Task: estimate the hybrid DFT (HSE06) result for MgHg2S3 in Cc (+3.6% uniaxial strain along [010]).
Answer: theoretical min. direct gap 1.512 eV, E_strain 5.187 meV/atom and uniaxial stress σ (positive in tension) 1.880 GPa

Task: estimate the r2SCAN+D3(BJ) result for FrScTe2 in P63/mmc (remark: without LO-TO splitting).
Answer: highest Γ-point phonon frequency 246 cm^-1

Task: estimate the DFT (r2SCAN) result for MgGeAs2O8 in C2/m.
Answer: theoretical min. direct gap 2.794 eV

Q: What does DFT-PBEsol give for Mn3ZnC in Pm-3m ((110)-plane biaxial strain: +2.4%)?
A: The theoretical energy gap is 0.00 eV.

Task: estimate the DFT-PBEsol result for Y2Sc6O in Fm-3m (remark: doubtful).
Answer: room-temperature resistivity 102.7 μΩ·cm

Task: estimate the rVV10 result for NbZrS2Te2 in Cm.
Answer: ΔEf -0.98 eV per atom

Task: estimate the DFT (LDA) result for Cd3AlB8 in P6/mmm.
Answer: ΔEf 0.36 eV per atom

Q: What does DFT (r2SCAN) give for Ir5Ni in P4/mmm ((110)-plane biaxial strain: +2%)?
A: The lowest zone-center optical phonon frequency (negative if imaginary) is 67.94 cm^-1.

Task: estimate the WC result for Nb2TaMo in Pmmm.
Answer: electronic density of states near the Fermi level (within about 0.2 eV) 1.131 states/eV per atom and average Fermi velocity 5.435 10⁵ m/s

Task: estimate the hybrid DFT (HSE06) result for In4AlP4Bi in Imm2 (remark: doubtful).
Answer: theoretical energy gap 0.21 eV

Task: estimate the hybrid DFT (HSE06) result for Li6Cl2I3Br in P1 (remark: doubtful: it includes the strain energy of another functional's geometry).
Answer: mixing energy relative to Li3ClI2 and Li3ClBr2 in the Imm2 structure 3.401 meV/atom

Task: estimate the DFT (r2SCAN) result for Hf2ZrTiO8 in Cmm2 ((001)-plane biaxial strain: +1.2%) (remark: without LO-TO splitting).
Answer: highest Γ-point phonon frequency 779 cm^-1